Compound  Case  Theory  Remark  Result
Mo(CH2CHCH2)4 adsorbed on Mo(110) precovered with 2.9 CH2CHCH2 per nm²  1.75 nm² cell  r2SCAN+rVV10//rev-vdW-DF2  the same calculation in rev-vdW-DF2 missed its lab check on clean surfaces; the layer rearranges into a higher form than its reference, and a lower one may exist; the search may have missed a lower arrangement of the layer  adsorption energy E_ads (negative = bound) -1.22 eV
Ir(EtCp)(cod) adsorbed on Ir(111) precovered with 5.6 CO per nm²  1.61 nm² cell, cod: 1,5-cyclooctadiene  r2SCAN+rVV10//rev-vdW-DF2  the same calculation in rev-vdW-DF2 missed its lab check on clean surfaces  adsorption energy E_ads (negative = bound) -1.77 eV; adsorption energy relative to that on the clean surface (positive = destabilized) -0.11 eV